DFT results

Formula; Symmetry; Functional; Result
Ba3PuSb2O9; P-3m1; DFT-r2SCAN; net moment 0.00 μB per atom
C1 Cl2 Dy1 Gd1; P3m1; r²SCAN+rVV10; "site moments without the 4f moments of Dy (Gd) 6.95 μB; site moments without the 4f moments of Dy (C) -0.09 μB"